WC predicts that tetragonal Al₂Ir₃Ta [P4/mmm, No. 123] has a density of electronic states g(E) within roughly 0.2 eV on either side of the Fermi level of 0.272 states/eV per atom. WC gives orthorhombic Cu₂La₂O₅ [Pbam, No. 55] ((100)-plane biaxial strain: +1.6%) a density of electronic states g(E) within roughly 0.4 eV on either side of the Fermi level of 0.245 states/eV per atom. HSE06 gives zeta-Mn2N [Pbcn] (remark: doubtful: it relaxed to a cell whose proportions differ from the given one's by over 8%) a net magnetic moment μ of 3.00 μB per atom. PET-OMat-S (machine-learned potential) predicts that tetragonal Al₂CuCoAg₂Ti₂ [P-4m2, No. 115] has a volume per atom of 14.9 A^3/atom. SevenNet-0 (machine-learned potential) predicts that cubic CdIr₇ [Fm-3m, No. 225] has a formation energy per atom of 0.12 eV/atom. SevenNet-l3i5 (machine-learned potential) gives orthorhombic BiSr₂RbO₅ [Immm, No. 71] a VRH shear modulus G of 39.09 GPa, an isotropic Young's modulus in the Voigt–Reuss–Hill (VRH) scheme of 99.56 GPa, a Poisson's ratio (Voigt–Reuss–Hill average) of 0.274, a longitudinal acoustic velocity (polycrystalline average) of 4.714 km/s, a polycrystalline shear wave velocity of 2.632 km/s and a Debye temperature (elastic) of 333.1 K. HSE06+D3 gives trigonal SnGeSSe₃ [P3m1, No. 156] ((0001)-plane biaxial strain: +0.8%) a calculated energy gap of 0.61 eV. GLLB-SC gives F [I-43m] (remark: doubtful: the pseudopotential, basis or grid may have caused an error) an average electron effective mass of 0.68 m_e.